According to MACE-MPA-0 (machine-learned potential), CrIrGa [P3m1, no. 156] has a volume of 13.8 Å³/atom.
At the PBEsol level, La₃Y₃P₂As₄ [C2, no. 5] (-1.5% [010] uniaxial strain) shows a volume of 25.4 Å³/atom.